Crystal  Space group  System  Functional  Remark  Calculated widest gap near the Fermi level [eV]
K2PbCr2O8  R-3m  neutral Pb interstitial, 26-atom cell  DFT-HSE06  doubtful  1.305